Simulation summary

Crystal  Space group  Theory  Result
NiRhNbO₆  #102  r²SCAN+U  total magnetic moment per atom 0.00 μB/atom
Ba₂LaSbO₆  #225  r2SCAN  bulk elastic modulus 131 GPa